Calculated properties

Within DFT-PBE, HfZr<sub>2</sub>TiO<sub>8</sub> [P-4m2, no. 115] (P = 4 GPa) is found to have a volume strain ε<sub>V</sub> of -2.397 %.